Simulation summary

Formula & Symmetry & Case & Method & Remark & Result & experiment \\
\hline
rutile vanadium dioxide & P4$_{2}$/mnm & (100) surface plane, 9.2 Å film & DFT (LDA) & - & work function 5.94 eV & VO2 (P21/c): work function 4.81 eV \\
Sn$_{3}$ZrSe$_{8}$ & P$\bar{3}$m1 & two-dimensional (2D) nanosheet, 2 layers & DFT (LDA) & - & EA 5.99 eV & - \\
ordered GaSb$_{0.75}$P$_{0.25}$ & P$\bar{4}$3m & Sn substitutional on Sb (SnSb), 16.7% Sn & DFT (PBE) & - & mean density of states in a window of roughly ±0.4 eV centred on E$_{F}$ 0.189 states/eV per atom & - \\
ordered Hf$_{1.5}$Ti$_{0.5}$MoN$_{3}$ & P$\bar{6}$2m & - & DFT (LDA) & - & average volume per atom 10.2 Å3/atom & - \\
wurtzite cadmium telluride & P6$_{3}$mc & (11$\bar{2}$0) surface plane, 9.2 Å film & DFT (PBEsol) & - & ionization energy 5.41 eV & CdTe (F-43m): ionisation energy 5.9 eV (photoemission threshold) \\
NbVC$_{2}$ & P$\bar{6}$m2 & N substitutional on C ($\mathrm{N_{C}}$), 1 in 18 & DFT (PBEsol) & doubtful & cell spin magnetic moment 2.128 μB & - \\
r-boron nitride & - & - & non-SCC DFTB+LJ (tight binding) & - & orientationally averaged effective hole mass (harmonic average) 0.975 m_0 & - \\
SnGe$_{2}$Te$_{3}$ & Cm & (010) surface plane, 8.6 Å film & DFT (PBE) & - & ionization energy 4.71 eV & - \\
VTi$_{5}$N$_{6}$ & C2/m & - & r2SCAN+rVV10 & doubtful: it includes the strain energy of another functional's geometry & E$_{form}$ -1.93 eV/atom & - \\
half-Heusler SnPtTi & F$\bar{4}$3m & neutral Pt antisite on the Sn site (PtSn), 24-atom cell & DFT (PBEsol) & - & average outward relaxation of the first-neighbor shell around the defect 0.043 Å; maximum host-atom displacement Δr$_{max}$ 0.043 Å & - \\
θ-Al2Cu & I4/mcm & neutral Cu vacancy, 24-atom cell, Al-rich & PET-OMat-S (machine-learned potential) & - & formation enthalpy 0.35 eV & - \\
GeSi2N4 & Cc & neutral N vacancy (site 3 of 4), 28-atom cell & DFT (PBEsol) & - & average outward relaxation of the first-neighbor shell around the defect -0.041 Å; maximum host-atom displacement Δr$_{max}$ 0.171 Å & - \\
HfZrO4 & P21 & (001) surface, 10.4 Å film & DFT (PBEsol) & - & ionization energy 4.56 eV & - \\
antimony tribromide (SbBr$_{3}$) & C2/m & two-dimensional (2D) nanosheet, 2 layers & PBE+D3(BJ) & - & mean nearest-neighbor separation 2.830 Å; thickness excluding van der Waals radii 9.758 Å; mean interlayer distance 6.446 Å & - \\
CuAu-type In$_{0.5}$Ga$_{0.5}$P & - & - & PBE+D4 & - & Debye temperature derived from elastic moduli 348.8 K & - \\
GaBP$_{2}$ & R3m & (11$\bar{2}$0) surface plane, 3.5 Å film & DFT (LDA) & - & γ$_{surf}$ 0.72 J/m² & - \\
Hf3Zr2C5 & Immm & - & SevenNet-l3i5 (machine-learned potential) & without LO-TO splitting & highest Γ-point phonon frequency 582 cm^-1 & - \\
Sn$_{5}$CdO$_{6}$ & Pmm2 & - & r2SCAN+D3(BJ) & - & mean density of states in a window of roughly ±0.4 eV centred on E$_{F}$ 0.108 states/eV per atom & - \\
TaHfC$_{2}$ & P4/mmm & - & PET-OMAD-S (machine-learned potential) & - & E$_{form}$ -0.89 eV/atom & - \\
ordered Mg$_{0.5}$Zn$_{0.5}$WO$_{4}$ & P2 & Cl substitutional on O (ClO) (site 4 of 4), 1 in 16 & DFT (PBE) & - & calculated largest gap near E$_{F}$ 2.538 eV; calculated gap between the highest occupied and lowest unoccupied levels 0.524 eV & - \\
Ga$_{3}$In$_{3}$PAs$_{5}$ & R3 & neutral P antisite on the In site (PIn) (site 2 of 3), 24-atom cell, from the pure elements & PET-MAD-S 1.6 (machine-learned potential) & - & formation enthalpy 1.88 eV & - \\
GaInO$_{3}$ & R3c & neutral Ga vacancy (VGa), 40-atom cell & DFT (r2SCAN) & - & average outward relaxation of the first-neighbor shell around the defect 0.198 Å; maximum host-atom displacement Δr$_{max}$ 0.300 Å & - \\
MnPtSb & F-43m & (110) surface, 4.3 Å film & DFT (PBEsol) & - & work function 4.49 eV & - \\
CoAg2Cu & C2/m & (010) surface, 5.4 Å film & PW91 & - & magnetic moment per atom 0.44 μB per atom & - \\
yttrium niobate (YNbO$_{4}$) & P2$_{1}$ & (100) surface plane, 5.1 Å film & DFT (PBEsol) & - & mean nearest-neighbor separation 1.968 Å; geometric slab thickness excluding atomic radii 4.349 Å; smallest interatomic separation 1.821 Å & - \\
Sb$_{2}$SeSI$_{2}$ & Pmn2$_{1}$ & - & SevenNet-0+D3(BJ) (machine-learned potential) & - & average volume per atom 32.1 Å3/atom & - \\
2H-tungsten telluride & - & two-dimensional (2D) nanosheet, 2 layers & hybrid DFT (HSE06) & - & ionization energy 4.98 eV & - \\
Bi2FeAlO6 & R3 & - & B3LYP & not the ground state & calculated largest gap near E$_{F}$ 3.281 eV; calculated gap between the highest occupied and lowest unoccupied levels 3.281 eV; maximum spin magnetic moment on a single atom 4.127 μB & - \\
GeBiSb$_{3}$Se$_{7}$ & P3m1 & - & r2SCAN+rVV10 & - & a-axis length 4.040 Å; c lattice constant 22.60 Å & - \\
CuKH$_{3}$ & I4/mcm & Ba substitutional on K (BaK), 1 in 8 & r2SCAN+SOC & doubtful & substitution energy E$_{sub}$ -1.65 eV & - \\
Sr2PbAl3Ge3H3 & R3 & - & DFT (PBEsol) & - & Debye temperature derived from elastic moduli 334.6 K & - \\
CdZnS2 & P3m1 & - & DFT (PBE) & - & a-axis length 4.009 Å; c lattice constant 26.50 Å & - \\